formula & symmetry & case & theory & remark & work function [eV] & experiment \\
\hline
monoclinic NiMnCl$_2$I$_2$ & #8 & two-dimensional structure, 1L nanosheet & rev-vdW-DF2 & doubtful & 5.20 & - \\
orthorhombic BiInNi$_2$(1 0 0) slab & #31 & 6.0 Å thick layer & optB88-vdW & - & 4.31 & - \\
tetragonal ordered Si$_{1.5}$Ge$_{0.5}$C(1 0 0) slab & #119 & 6.5 Å thick layer & PBE & - & 4.64 & - \\
TaN & - & (11-20) film, about 10 Å thick, with V for the outermost Ta & PBE & - & 4.05 & - \\
orthorhombic ordered Zr$_{0.5}$Ti$_{0.5}$Si(1 0 0) slab & #31 & 7.5 Å thick layer & LDA & - & 3.98 & - \\
MgCdZnO3 & P21/m & (100) surface, 16.4 Å film & r2SCAN & - & 5.00 & - \\
orthorhombic PtTiSi(0 0 1) slab & #62 & 18.3 Å thick layer & PBEsol & - & 4.31 & - \\
YTaSi2 & Pmc21 & (010) surface, 15.9 Å film & PBE & - & 3.29 & - \\
omega-titanium(11$\bar{2}$0) slab & - & 9.0 Å thick layer & PBE & - & 3.76 & Ti (P63/mmc): work function 4.1 eV (polycrystal, preferred literature value) \\
monoclinic CSi$_4$(1 1 0) slab & #12 & 7.1 Å thick layer & LDA & - & 4.63 & - \\
orthorhombic ordered RuP$_{0.5}$As$_{0.5}$(0 1 0) slab & #26 & 6.5 Å thick layer & PBE & - & 4.17 & - \\
Mn$_2$CrO$_6$ & - & two-dimensional structure & PBEsol & - & 7.32 & - \\